MgHg₂Te₃ in Cc, monoclinic
functional: G0W0 with spin-orbit coupling
calculated Eg: 0.96 eV